GaSb0.5As0.5/Al0.8125In0.1875As interface (substrate: In0.25Ga0.75As(001)); HSE06 + SOC; conduction band offset of the second layer with respect to the first layer: 0.129 eV; valence band offset of the first layer with respect to the second layer: 0.995 eV; computed energy gap of the first layer: 0.824 eV; computed energy gap of the second layer: 1.95 eV
Cd0.875Zn0.125Se/ZnTe0.5Se0.5 interface (substrate: Zn0.25Cd0.75Se(001)); HSE06 + SOC; conduction band offset of the second layer with respect to the first layer: 0.913 eV; valence band offset of the first layer with respect to the second layer: -0.515 eV; computed energy gap of the first layer: 1.44 eV; computed energy gap of the second layer: 1.83 eV
In0.125Ga0.875As0.1875Sb0.8125/In0.5Al0.5As0.5Sb0.5 interface (substrate: GaSb(001)); HSE06 + SOC; conduction band offset of the second layer with respect to the first layer: 0.250 eV; valence band offset of the first layer with respect to the second layer: 0.430 eV; computed energy gap of the first layer: 0.355 eV; computed energy gap of the second layer: 1.03 eV
β-In0.25Al0.75GaO3/β-AlGaO3 interface (substrate: β-AlGaO3(010)); a dielectric-dependent hybrid + SOC; conduction band offset of the second layer with respect to the first layer: 0.654 eV; computed energy gap of the first layer: 5.66 eV; computed energy gap of the second layer: 6.41 eV
In0.1875Ga0.8125As0.0625Sb0.9375/Ga0.1875Al0.8125Sb interface (substrate: GaSb(001)); HSE06 + SOC; conduction band offset of the second layer with respect to the first layer: 0.597 eV; valence band offset of the first layer with respect to the second layer: 0.394 eV; computed energy gap of the first layer: 0.380 eV; computed energy gap of the second layer: 1.37 eV
Al0.1875Ga0.8125N/GaN on GaN(0001); HSE06 + SOC; conduction band offset of the second layer with respect to the first layer: -0.211 eV; computed energy gap of the first layer: 3.57 eV; computed energy gap of the second layer: 3.22 eV
Hg0.0625Cd0.9375S0.25Se0.75/MgSe interface (substrate: ZnTe(001)); HSE06 + SOC; conduction band offset of the second layer with respect to the first layer: 1.35 eV; valence band offset of the first layer with respect to the second layer: 0.667 eV; computed energy gap of the first layer: 1.37 eV; computed energy gap of the second layer: 3.39 eV
In0.875Al0.125As0.9375Sb0.0625/In0.25Al0.75Sb on In0.25Al0.75Sb(110); HSE06 + SOC (remark: a layer has next to no gap); conduction band offset of the second layer with respect to the first layer: 1.57 eV; valence band offset of the first layer with respect to the second layer: -0.169 eV; computed energy gap of the first layer: 0.0126 eV; computed energy gap of the second layer: 1.41 eV
In0.4375Ga0.5625As/Al0.5Ga0.5As on GaAs(110); HSE06 + SOC; conduction band offset of the second layer with respect to the first layer: 0.642 eV; valence band offset of the first layer with respect to the second layer: 0.496 eV; computed energy gap of the first layer: 0.804 eV; computed energy gap of the second layer: 1.94 eV
Ga0.5In0.5Sb/In0.25Al0.75As0.25Sb0.75 interface (substrate: In0.25Al0.75Sb(001)); HSE06 + SOC; conduction band offset of the second layer with respect to the first layer: 0.558 eV; valence band offset of the first layer with respect to the second layer: 0.385 eV; computed energy gap of the first layer: 0.271 eV; computed energy gap of the second layer: 1.21 eV
β-Ga1.75In0.25O3/β-In0.5Al1.5O3 interface (substrate: β-Ga1.75In0.25O3(010)); a dielectric-dependent hybrid + SOC; conduction band offset of the second layer with respect to the first layer: 1.05 eV; computed energy gap of the first layer: 4.75 eV; computed energy gap of the second layer: 5.97 eV
Mg0.125Zn0.875O/Cd0.25Zn0.75O on Cd0.25Zn0.75O(0001); HSE06 + SOC; conduction band offset of the second layer with respect to the first layer: -0.658 eV; computed energy gap of the first layer: 2.75 eV; computed energy gap of the second layer: 1.91 eV
Ge/ZnSe interface (substrate: GaAs(110)); HSE06 + SOC (remark: this method failed a lab check: barrier for electrons); conduction band offset of the second layer with respect to the first layer: 0.0523 eV [observed: the interface of Ge with ZnSe: conduction band offset 0.51 eV (ZnSe's edge is the higher, average of several measurements, amorphous and crystalline Ge, photoemission)]
Sn0.0625Ge0.9375/Ge0.375Si0.625 interface (substrate: Si0.375Ge0.625(001)); HSE06 + SOC; conduction band offset of the second layer with respect to the first layer: -0.324 eV; valence band offset of the first layer with respect to the second layer: 0.674 eV; computed energy gap of the first layer: 0.500 eV; computed energy gap of the second layer: 0.849 eV
Ga0.5625In0.4375As/In0.3125Al0.5625Ga0.125As interface (substrate: In0.25Ga0.75As(001)); HSE06 + SOC; conduction band offset of the second layer with respect to the first layer: 0.603 eV; valence band offset of the first layer with respect to the second layer: 0.327 eV; computed energy gap of the first layer: 0.747 eV; computed energy gap of the second layer: 1.68 eV
GaP0.125As0.875/AlP interface (substrate: GaAs(001)); HSE06 + SOC; conduction band offset of the second layer with respect to the first layer: -0.399 eV; valence band offset of the first layer with respect to the second layer: 0.884 eV; computed energy gap of the first layer: 1.40 eV; computed energy gap of the second layer: 1.89 eV
Zn0.5625Hg0.4375Te/Hg0.375Cd0.625Se0.625Te0.375 interface (substrate: CdTe(110)); HSE06 + SOC; conduction band offset of the second layer with respect to the first layer: -0.530 eV; valence band offset of the first layer with respect to the second layer: 0.302 eV; computed energy gap of the first layer: 0.485 eV; computed energy gap of the second layer: 0.258 eV
In0.3125Ga0.6875As0.375Sb0.625/In0.5625Al0.4375As0.125Sb0.875 interface (substrate: InAs(001)); HSE06 + SOC; conduction band offset of the second layer with respect to the first layer: 0.637 eV; valence band offset of the first layer with respect to the second layer: -0.0549 eV; computed energy gap of the first layer: 0.308 eV; computed energy gap of the second layer: 0.890 eV
Ga0.625In0.375As/Ga0.625Al0.375As interface (substrate: In0.125Al0.875As(001)); HSE06 + SOC; conduction band offset of the second layer with respect to the first layer: 0.594 eV; valence band offset of the first layer with respect to the second layer: 0.273 eV; computed energy gap of the first layer: 0.788 eV; computed energy gap of the second layer: 1.66 eV
In0.375Ga0.625As0.875Sb0.125/Al0.5625Ga0.4375As0.375Sb0.625 interface (substrate: InP(001)); HSE06 + SOC; conduction band offset of the second layer with respect to the first layer: 0.983 eV; valence band offset of the first layer with respect to the second layer: -0.115 eV; computed energy gap of the first layer: 0.502 eV; computed energy gap of the second layer: 1.37 eV
Zn0.4375Cd0.5625Se/MgS0.5Se0.5 on InP(001); HSE06 + SOC; conduction band offset of the second layer with respect to the first layer: 1.12 eV; valence band offset of the first layer with respect to the second layer: 0.986 eV; computed energy gap of the first layer: 1.68 eV; computed energy gap of the second layer: 3.79 eV
Ga0.0625In0.9375As/Al0.5In0.5As interface (substrate: InAs(001)); HSE06 + SOC; conduction band offset of the second layer with respect to the first layer: 0.627 eV; valence band offset of the first layer with respect to the second layer: 0.123 eV; computed energy gap of the first layer: 0.277 eV; computed energy gap of the second layer: 1.03 eV
InAs/Al0.625Ga0.375As0.4375Sb0.5625 interface (substrate: Al0.625Ga0.375As0.4375Sb0.5625(001)); HSE06 + SOC; conduction band offset of the second layer with respect to the first layer: 1.23 eV; valence band offset of the first layer with respect to the second layer: -0.0647 eV; computed energy gap of the first layer: 0.319 eV; computed energy gap of the second layer: 1.49 eV
InSb0.0625As0.9375/AlSb0.875As0.125 interface (substrate: InAs(001)); HSE06 + SOC; conduction band offset of the second layer with respect to the first layer: 1.35 eV; valence band offset of the first layer with respect to the second layer: -0.0652 eV; computed energy gap of the first layer: 0.212 eV; computed energy gap of the second layer: 1.50 eV
Zn0.25Cd0.75Se/Zn0.25Mg0.75Se on InP(001); HSE06 + SOC; conduction band offset of the second layer with respect to the first layer: 0.923 eV; valence band offset of the first layer with respect to the second layer: 0.679 eV; computed energy gap of the first layer: 1.51 eV; computed energy gap of the second layer: 3.11 eV
PbTi0.25Ge0.75O3/CaSnO3 on NdGaO3(001); a dielectric-dependent hybrid + SOC (remark: this method failed a lab check: barrier for electrons); conduction band offset of the second layer with respect to the first layer: 0.956 eV
Cd0.8125Zn0.1875Se/Zn0.25Cd0.125Mg0.625Se interface (substrate: InP(001)); HSE06 + SOC; conduction band offset of the second layer with respect to the first layer: 0.836 eV; valence band offset of the first layer with respect to the second layer: 0.524 eV; computed energy gap of the first layer: 1.46 eV; computed energy gap of the second layer: 2.82 eV
Ga0.1875In0.8125As/In0.625Al0.375As0.75Sb0.25 interface (substrate: In0.875Al0.125As(001)); HSE06 + SOC; conduction band offset of the second layer with respect to the first layer: 0.517 eV; valence band offset of the first layer with respect to the second layer: -0.0910 eV; computed energy gap of the first layer: 0.351 eV; computed energy gap of the second layer: 0.777 eV
Ga0.5In0.5As/In0.125Al0.75Ga0.125As0.625Sb0.375 interface (substrate: In0.9375Ga0.0625P(001)); HSE06 + SOC; conduction band offset of the second layer with respect to the first layer: 0.878 eV; valence band offset of the first layer with respect to the second layer: -0.0363 eV; computed energy gap of the first layer: 0.687 eV; computed energy gap of the second layer: 1.53 eV
In0.1875Ga0.8125As0.6875Sb0.3125/In0.125Al0.625Ga0.25As0.625Sb0.375 interface (substrate: InP(001)); HSE06 + SOC; conduction band offset of the second layer with respect to the first layer: 0.694 eV; valence band offset of the first layer with respect to the second layer: 0.217 eV; computed energy gap of the first layer: 0.569 eV; computed energy gap of the second layer: 1.48 eV
InAs/In0.5Al0.5As0.8125Sb0.1875 interface (substrate: AlSb(001)); HSE06 + SOC; conduction band offset of the second layer with respect to the first layer: 0.614 eV; valence band offset of the first layer with respect to the second layer: -0.00267 eV; computed energy gap of the first layer: 0.175 eV; computed energy gap of the second layer: 0.787 eV
In0.25Ga0.75As0.0625Sb0.9375/In0.375Ga0.625Sb on GaSb(001); HSE06 + SOC; conduction band offset of the second layer with respect to the first layer: 0.0570 eV; valence band offset of the first layer with respect to the second layer: -0.0734 eV; computed energy gap of the first layer: 0.345 eV; computed energy gap of the second layer: 0.329 eV